Simulation summary

SiH3SiH2(ads) on O-precovered Ru(0001) with an O areal density of 11.8 × 10^14 cm⁻², 1.02 nm² cell
functional: RPBE//rev-vdW-DF2
remark: the same calculation in rev-vdW-DF2 missed its lab check on clean surfaces
E_form using SiH4 gas and H2 gas as references: 0.07 eV

NiAl in Pm-3m, Sn diffusing by the vacancy mechanism, on Al's site, paired with a vacancy of Al
functional: optB86b-vdW on r²SCAN geometries
remark: not checked against measurements
Eb(solute–vacancy), with Eb > 0 for attraction: 0.52 eV

ZnO, zinc monovacancy (V_Zn), charge -2
functional: r2SCAN
remark: a lower structure may have been missed; this charge state may not be the stable one
d(vac–O) for the 3 O atoms closest to the vacancy: 2.16 angstrom
distance of the 4th nearest oxygen atom from the vacant lattice site: 2.36 angstrom

dissociative attachment process e + RuF2(NH2) → F + RuF(NH2)⁻ in the gas phase
functional: ωB97M-V//ωB97X-D3(BJ)
remark: not checked against measurements; a ground state's spin is unsure
thermodynamic threshold energy at 0 K: 2.37 eV

amorphous InGaZnO4 bearing 6.9 OH groups per square nanometer, surface O atom (bonded to Zn, and to Mo of the adsorbate; 0.2 Å below the adsorbate-free surface's top heavy atom) beside intact adsorbed MoF6, coverage 0.86 per nm²
functional: PBEsol ΔSCF on r²SCAN+rVV10 geometries
remark: its lab check passed, but had no case like this; one small patch, and a learned potential made the glass; the surface is metastable, as it has a lower form; at best metastable, as a reacted form is lower; a bond of the surface opens; less sure, as electrons probably drifted into a level that the hole pulls down
O 1s XPS peak position on a binding-energy scale zeroed at the adsorbate-free surface's vacuum level and calibrated with one measured line: 536.31 eV
O 1s CLS relative to the substrate component: 1.67 eV

pristine (111) facet of Cu, ordered monolayer of the phosphonic acid C11H25O3P (R-PO(OH)2 → RPO3H* + ½ H2, R = undecyl), 3.64 molecules per nm², 1 per cell
functional: r²SCAN+rVV10 on rev-vdW-DF2 geometries
remark: not checked against measurements
monolayer formation energy per molecule from the uncoated substrate and the vapor (negative values favorable): -2.50 eV
bare-surface work function Φ0: 4.95 eV

TiBr4 on the bare TiN(100) surface, coverage 0.86 per nm², intact
functional: r²SCAN+rVV10
remark: this method missed its lab check
binding energy to the surface (negative if bound): -4.34 eV

CH3O adlayer on the Si-terminated NiSi2(111) surface, 1.15 nm² cell
functional: rev-vdW-DF2
remark: the surface itself rearranges; may be far too high, as forms that rebuild the surface were set aside
work function at an adsorbate density of 11.3 nm⁻²: 2.89 eV
average Bader charge per adsorbate at a coverage of 11.3 nm⁻²: -0.80 e

an O vacancy with added N near the interface of amorphous Al2O3 on amorphous InGaZnO4, 1.2 Å into the amorphous Al2O3 from interface 1
functional: TASK
remark: one site in one model; shallow levels aren't counted; includes a wider rearrangement of the stack
q(EF = E_VBM), a-InGaZnO4: 4 e
stable charge state with the Fermi level at the conduction band minimum of a-InGaZnO4: -1 e

gas-phase dissociative ionization e⁻ + HfCl2(OMe) → HfCl2⁺ + OCH3 + 2 e⁻
functional: CCSD(T)//ωB97X-D3(BJ)
remark: not checked against measurements
thermodynamic threshold energy at 0 K: 12.89 eV

gas-phase reaction Y(NH2)3 → Y(NH2)2 + NH2
functional: a collision-limit estimate on ωB97M-V//PBE0-D3(BJ)
remark: not checked against measurements
upper limit of log10 k∞ (k∞ in s⁻¹) at 200 °C: -27.1
upper limit of log10 k∞ (k∞ in s⁻¹) at 300 °C: -19.2
upper limit of log10 k∞ (k∞ in s⁻¹) at 400 °C: -13.6

polar orthorhombic HfO2 (space group 29) with a cation-site Te fraction of 6.25%, stress-free, one quasi-random Hf30Te2O64 cell, lowest unconstrained path found for polarization reversal in 32 formula units
functional: HSE06 on r²SCAN+rVV10 geometries
computed Eg (at the transition state): 4.78 eV

elementary step CH2NH* → CH2N* + H* on β-Mo2N(001) (Mo/N termination)
functional: harmonic transition-state theory on optB88-vdW//rev-vdW-DF2
remark: the same calculation in rev-vdW-DF2 missed its lab check on barriers
log10 kf(200 °C) in s⁻¹: 1.7
log10 kf(300 °C) in s⁻¹: 3.8
log10 kf(400 °C) in s⁻¹: 5.3
log10 of the site-normalized backward rate constant in s⁻¹ at unit coverages, 300 °C: 2.3
log10 of the reactive sticking probability at 300 °C: 0.0

thermal ALD of IrSi on Si-terminated IrSi(011) (axes b < a < c) from IrCl3, then SiH4, doses: 10 Pa for 2 s then 100 Pa for 10 s, with 5 s purges
functional: a mean-field microkinetic model on r²SCAN+rVV10//rev-vdW-DF2 (worse than guessing on published processes)
remark: this model missed its lab check; growth from the precursor alone may be false; some by-products' volatility is assumed; saturation is unsure, as dense layers rebuild the surface; unlimited, CVD-like growth from an endless supply of gas, off the film's composition
net Ir GPC at 400 °C: 1300 atoms/nm²
net Si GPC at 400 °C: 2200 atoms/nm²

Si-terminated bare CoSi2(111) surface (outermost trilayer Si-Co-Si), C atom (bonded to 2 H, O and C; one of 4 alike) of intact adsorbed Si(OEt)4, coverage 0.91 per nm²
functional: r²SCAN ΔSCF on r²SCAN+rVV10 geometries
remark: not checked against measurements
core-level C 1s binding-energy shift (relative to C bonded to 2 H, O and C in gaseous Si(OEt)4, after adding the adsorbate-free surface's work function): -0.30 eV
initial-state part of the C 1s shift (relative to C bonded to 2 H, O and C in gaseous Si(OEt)4, after adding the adsorbate-free surface's work function): 1.99 eV
final-state (screening) part of the C 1s shift (relative to C bonded to 2 H, O and C in gaseous Si(OEt)4, after adding the adsorbate-free surface's work function): -2.29 eV

gaseous Si(SiH3)F2, name: difluoro(silyl)silicon
functional: ωB97M-V without VV10//ωB97X-D3(BJ)
remark: not checked against measurements
orientationally averaged static electronic polarizability: 9.07 Å3